First-principles data

amorphous GaF3, ligand transfer F* + Si(CH3)4 → CH3* + SiF(CH3)3, which hands CH3 to a top Ga atom (originally bonded to 5 F), 1.39 nm² cell; r2SCAN+rVV10 (remark: this method missed its lab check on barriers; one site of one small amorphous model); forward activation barrier starting from the adsorbed reactant 0.87 eV; ETS − E_separated reactants 0.35 eV; Ea,rev (from the adsorbed products) 1.36 eV
Mo3Si (space group Pm-3n), N_i, N absorbed from N2 gas into its preferred site, coordinated to 1 Si and 2 Mo; PBEsol on rescaled r2SCAN geometries (remark: not checked against measurements); dissolution energy neglecting zero-point vibrations 2.14 eV; energy of solution corrected for zero-point vibrations using r2SCAN frequencies 2.18 eV
Ga atom inserted into amorphous Al3O3N, cell average, taking the minimum-energy configuration from each cell; r²SCAN (remark: not checked against measurements; a learned potential made the glass; charge or spin leaves the guest in some cells); trap level Et − Ev (+1/0) 3.44 eV
amorphous InZnO_x (In/Zn = 2/1), Zn atom (bonded to 4 O; 3.60 Å from the defect) at an O vacancy holding two H (charge +2; as one H on metal and a hydroxyl; the missing O was bonded to 2 In and 2 Zn; nearest metals Zn at 2.2 Å, In at 2.2 Å, Zn at 2.3 Å, In at 2.6 Å and In at 2.9 Å); LAK on r2SCAN geometries (remark: such values missed their lab check; a learned potential made the glass; includes a lasting rearrangement of the glass); nuclear quadrupole coupling constant C_Q of ⁶⁷Zn 7.6 MHz
GeO2 on Ge(001), Ge atom (bonded to 4 O at 1.73 to 1.75 Å; 1.5 Å into the amorphous GeO2 from the interface) in a stack; HSE06 (remark: one small model of the interface); q_IAO(Ge) in the ground state 1.67 e
shorted ZrO2-based FeCAP (Pca21 phase, (111) orientation) with Pd(111) electrodes, film: 6 cation layers, single domain, electrodes: FCC Pd strained to film, interfaces: abrupt, polarization reference: cubic fluorite; r2SCAN+rVV10 (remark: not checked against measurements); out-of-plane zero-field polarization of the structure at the film center, relative to cubic fluorite 30.1 μC/cm²; D at the film center 29.6 μC/cm²; out-of-plane lattice strain in the center of the film relative to bulk under the same in-plane strain 0.0 %; bulk value of the average out-of-plane cation–anion polar shift 0.17 angstrom
rock salt Al0.67Sc0.33N with As on 4.17% of the anion sites, 0 GPa, Al32Sc16N46As2 quasirandom supercell, single configuration; r2SCAN+rVV10 (remark: this method missed its lab check); E − Ewz 199.8 meV per formula unit
P-doped β-Ga2O3 (C2/m, 4.17% of Ga sites substituted, 1.6×10²¹ cm⁻³), periodic supercell, dopant charge state q = 0, site next to 4 O, undoped r2SCAN cell parameters, site point group m, SOC not included; r²SCAN (remark: not checked against measurements; another form is close in energy, and other methods may prefer it; the conduction band edge is ill-defined); E(lowest split CBM level, doped) − E_CBM(undoped) -0.888 eV; spectral weight of the lowest level of the split conduction band edge 44 %; shift with doping of the next-to-lowest level of the split conduction band minimum (CBM) 0.522 eV; unfolded spectral weight of the second-lowest component of the split conduction band minimum 52 %